TlTaCl6 (space group P-1) | r2SCAN+rVV10 | density 4.58 g/cm³ | energy above competing phases 22 meV/atom | cohesive energy 3.90 eV/atom
AcAsS (space group P21/m) | r2SCAN+D4 | density 7.07 g/cm³ | energy above competing phases -90 meV/atom
12R-lead iodide | rev-vdW-DF2 | density 6.00 g/cm³ | energy above competing phases -634 meV/atom; vs expt.: PbI2 (P-3m1): density = 6.16 g/cm³ (specific gravity)
NaNi2Bi2 (space group P-3m1), non-spin-polarized | r2SCAN | density 8.95 g/cm³ | cohesive energy 2.86 eV/atom | states at Fermi level 0.572 per eV per atom
Ca2CuZn (space group P63/mmc) | r2SCAN+rVV10 | density 3.17 g/cm³ | cohesive energy 2.70 eV/atom
TlVO2(TeO3) (space group Pna21) | r2SCAN | density 6.18 g/cm³ | energy above competing phases -11 meV/atom | cohesive energy 4.63 eV/atom; vs expt.: density = 6.103 g/cm³ (single crystal, calculated from X-ray cell, X-ray diffraction)
LaAc3Sb2 (space group P-4m2) | r2SCAN | density 7.94 g/cm³ | cohesive energy 4.21 eV/atom
CaInI3 (space group Cmcm) | r2SCAN+rVV10 | density 4.59 g/cm³ | energy above competing phases 15 meV/atom | cohesive energy 3.15 eV/atom